Computed values

crystal  symmetry  case  theory  remark  result
4H-SiC  P63mc  Al on Si's site next to Cl on C's site, 4H polytype, charge +1, spin 1/2, on the hexagonal site of C and the hexagonal site of Si, about Cs symmetry, nucleus: C with 4 Si at 1.88 to 1.89 Å, 4.39 Å from the atom with the most spin  hybrid DFT (HSE06)  -  ¹³C Fermi contact term a 23.2 MHz; axial component b of the carbon-13 hyperfine tensor (A∥ = a + 2b) 1.44 MHz; N↑ − N↓ in the atom's Voronoi cell 0.015 electrons; local s-channel spin population (PAW-sphere projection) 0.003 electrons; atomic p spin population ρ<sub>p</sub> (PAW sphere) 0.008 electrons
cubic carbon  Fd-3m, #227  point defect W<sub>C</sub>, charge +1, spin 1/2, about D2d symmetry, nucleus: C with 4 C at 1.53 to 1.56 Å, 2.97 Å from the atom with the most spin, mean of 4 alike  r2SCAN on HSE06 geometries  in a test radical the isotropic part was over 25% off the all-electron value  ¹³C Fermi contact term a -2.22 MHz; axial component b of the carbon-13 hyperfine tensor (A∥ = a + 2b) 0.54 MHz